First-principles data

G0W0@ωB97X-D3(BJ)//ωB97X-D3(BJ) run on gaseous NiCl2(SMe2), name: dichloro(dimethyl sulfide)nickel (remark: not checked against measurements) finished: binding energy of the occupied level numbered 31 from the HOMO, degenerate sets counted once = 23.9 eV, binding energy of the occupied level numbered 32 from the HOMO, degenerate sets counted once = 26.4 eV